Simulation summary

Compound  Symmetry  Case  Functional  Remark  Result  lab value
wurtzite AlN  P63mc  Mg on Al's site, net spin 1 μB at charge 0 and 0 μB at charge -1  HISS  this method missed its lab check  acceptor ionization energy (-/0) 1.07 eV; transition level ε(-/0) measured down from the CBM 5.55 eV  AlN (P63mc): defect level above the valence band 630 meV, or 0.63 eV (for Mg, acceptor, activation energy); AlN (wurtzite, P63mc): defect level above the valence band 0.51 eV (for Mg, acceptor)
aqueous HF/H3O⁺ cleavage of the Ge–Ge bond in Ge(GeH3)3–GeH3, a cluster model for germanium  -  3 additional explicit solvent waters, etchant standard state 1 mol/L, etchant pieces together from the start, dissociative  LC-ωPBE-D3(BJ)/SMD//B3LYP-D4  this method missed its lab check; ωB97M-V's barriers for Ge and SiGe are far above those from measured etch rates  effective activation Gibbs energy at 25 °C (maximum rise above the lowest preceding minimum, reactants included) 174.5 kJ mol⁻¹; lg(k/s⁻¹) per bond from Eyring theory at 25 °C and c(preassociated etchant) = 1 mol/L -17.8  -
amorphous GaZnO_x (Ga/Zn = 1/1)  -  O atom (bonded to 2 Ga and 2 Zn; to 2 Ga and 1 Zn without the defect; 2.84 Å from the defect) at interstitial H (charge -1; as a hydroxyl; nearest metals Zn at 2.5 Å, Ga at 2.6 Å, Ga at 2.6 Å, Zn at 2.7 Å and Zn at 2.9 Å)  LAK on r2SCAN geometries  such values missed their lab check; a learned potential made the glass; metals trap two of the electrons  ¹⁷O C_Q 2.07 MHz  -
α-Al2O3  R-3c  Na on Al's site, charge +1, spin 3/2, about C3 symmetry, nucleus: O with 4 Al at 1.87 to 2.03 Å, 2.17 Å from the atom with the most spin, mean of 3 alike  DFT-HSE06  the ground state is unsure  isotropic part of the ¹⁷O hyperfine tensor -17.7 MHz; ¹⁷O dipolar hyperfine coupling T (A∥ = a_iso + 2T) -16.9 MHz; ¹⁷O quadrupolar coupling constant C_Q -5.47 MHz; EFG asymmetry (V_xx − V_yy)/V_zz 0.68; integrated spin magnetization in the atom's Voronoi volume 0.302 electrons; integrated s spin density inside the atomic PAW sphere 0.009 electrons  -
CH2-bridged OSG (SiCOH) with CH2 at 25% of the bridging sites (modeled as Si32C16O48H32)  -  one H2 molecule, at one cell's bottleneck, in a ring of 8 Si, 2 C and 6 O atoms, centred 2.17 Å from the nearest atom of the undisturbed glass, closest contact H to H 2.06 Å  transition-state theory on r2SCAN+rVV10  not checked against measurements; the glass is a bond-switching model; uncertain by an order of magnitude or more; a real film may be far more permeable  log10(P in mol/m/s/Pa) for the given cell, dilute-gas regime, 25 °C -20.1; log10(P in mol/m/s/Pa) for the given cell, dilute-gas regime, 200 °C -17.5; log10(P in mol/m/s/Pa) for the given cell, dilute-gas regime, 400 °C -16.2  -
Ir(acac)3* → Ir(acac)2* + acac* on C2H5-modified Ir(111) (C2H5 coverage 3.1 nm⁻²)  -  1.61 nm² cell, acac: acetylacetonate  harmonic transition-state theory on r2SCAN+rVV10//rev-vdW-DF2  the same calculation in rev-vdW-DF2 missed its lab check on clean surfaces' barriers; any barrier to entering the layer is left out; DFT didn't follow the whole path; may be too fast, as any rise to the separated fragments isn't counted  log10 of the reactive uptake coefficient at 300 °C, excluding site blocking by the layer -5.4  -
step CH3CH2OH* + I* → CH3CH2O* + HI* on Mo(110) with a preadsorbed I coverage of 5.3 nm⁻²  -  slab area 1.12 × 10⁻¹⁴ cm² per cell  rev-vdW-DF2  not checked against measurements; the layer rearranges into a higher form than its reference, and a lower one may exist  reaction energy with each species adsorbed separately 0.81 eV  -
α-cristobalite SiO2(101) with 2.4 OSiMe3 and 2.4 OH per nm²  -  C atom (in a molecule with no bond to the surface; bonded to 3 H and O) of intact adsorbed Hf(MeCp)2Me(OMe), coverage 0.61 per nm²  r2SCAN on r2SCAN+rVV10 geometries  one of several forms of this termination  ground-state q_Bader(C) 0.56 e; final-state Bader charge of C, including the core-hole charge -0.54 e; adsorbate Bader electron gain in the core-hole state (overstates charge transfer) 0.06  -
the reaction Rh(EtCp)(cod)* → Rh(cyclo[CH2CH2CHCHCH2CHCHCH])(EtCp)* + H* on Rh(111) precovered with 10.2 H per nm²  -  1.57 nm² cell, cod: 1,5-cyclooctadiene  RPBE//rev-vdW-DF2  the reactant is unbound in this method, so this means little  forward barrier E_a,fwd, referenced to the adsorbed reactant 0.79 eV  -
monoclinic hafnium oxide  No. 14  Ir_Hf defect, charge -2, spin 1/2, about C1 symmetry, nucleus: Hf with 7 O at 2.05 to 2.27 Å and 1 Ir at 2.85 Å, 2.85 Å from the atom with the most spin  DD-PBE0 on HSE06 geometries  this charge is never the stable one  integrated spin magnetization in the atom's Voronoi volume -0.004 electrons  -
gaseous ZnH2  -  name: zinc dihydride  binary-encounter-Bethe (BEB) theory on G0W0 levels//ωB97X-D3(BJ)  not checked against measurements  total EI cross section (100 eV) 4.04 Å²; total EI cross section (200 eV) 3.51 Å²; total EI cross section (500 eV) 2.40 Å²; total EI cross section (1000 eV) 1.59 Å²  -
amorphous oxide with a metal composition of In:Ga:Zn = 1:4:1  -  Ga atom (bonded to 4 O; 3.74 Å from the defect) at an O vacancy (charge +2; the missing O was bonded to 3 Ga; nearest metals Ga at 1.6 Å, Ga at 2.3 Å, Ga at 3.0 Å, Ga at 3.2 Å and Ga at 3.3 Å)  HSE06 on r2SCAN geometries  such values missed their lab check; a learned potential made the glass; includes a lasting rearrangement of the glass  ⁷¹Ga quadrupole coupling C_Q (eQV_zz/h) 21.2 MHz  -
amorphous In-Zn oxide (In:Zn = 1:1)  -  O atom (bonded to 3 In and 1 Zn; 3.48 Å from the defect) at interstitial H (charge -1; as a hydroxyl; nearest metals In at 2.5 Å, In at 2.5 Å, In at 2.7 Å, Zn at 2.8 Å and In at 2.9 Å)  DFT-r2SCAN  not checked against measurements; a learned potential made the glass; it may ionize in a larger cell; metals trap two of the electrons, and in HSE06 such forms are almost never as stable as charge +1; without the cell's charged background, about 0.2 eV higher per unit of positive charge; with the core hole its sign may differ  initial-state contribution to the O 1s binding energy shift from the average over O atoms in the defect-free film 0.03 eV; initial-state O 1s core-level binding energy shift relative to the same atom in the defect-free structure 0.12 eV  -
reaction of H3PO4 with Ti(OH)2F–OTi(OH)3 (model compound for TiO2) that cleaves the Ti–O linkage in aqueous solution  -  3 extra explicit H2O, [etchant] = 1 M, incoming ligand coordinates to the metal first  PBE0-D3(BJ)/SMD//B3LYP-D4  this method missed its lab check; the vibrations don't confirm a saddle; includes the metal's uptake of water; the metal may hold too few waters; forms with a further bridge, which can be much lower, were left out  free energy at 25 °C of the third activated complex (cleavage of the Ti-O bond) with the separated reactants taken as zero 10.1 kJ mol⁻¹  -
fcc Cu bicrystal with substitutional Ag at its Σ5 (210)[001] symmetric tilt boundary  -  GB doped with 1 Ag per 0.14 nm², tension along z (GB normal) at 0 K, ε_xx = ε_yy = 0, 30-site bicrystal, min. width 3.6 Å, inter-GB distance 12 Å, ε_zz referred to the undoped bicrystal length, σ_zz > 0 for tension  DFT-PBEsol  not fully relaxed  axial stress at an applied strain of 20.25% 12.2 GPa; axial stress at an applied strain of 21% 11.9 GPa  -
orthorhombic (Pca2_1) Hf0.5Zr0.5O2(001) ferroelectric capacitor with Pd(110) electrodes at zero bias  -  thickness: 8 cation planes, alloy: ordered, electrodes: fcc Pd strained to the film, model: abrupt single-domain, P reference: cubic fluorite, plane numbering: along P  r2SCAN+rVV10  not checked against measurements; an electrode reconstructed  plane-resolved DOS at E = E_F in cation plane no. 1 0.031 per eV per cation; plane-resolved DOS at E = E_F in cation plane no. 2 0.0023 per eV per cation; plane-resolved DOS at E = E_F in cation plane no. 3 0.00015 per eV per cation; plane-resolved DOS at E = E_F in cation plane no. 4 1.3e-05 per eV per cation; plane-resolved DOS at E = E_F in cation plane no. 5 2.8e-05 per eV per cation; plane-resolved DOS at E = E_F in cation plane no. 6 0.00037 per eV per cation  -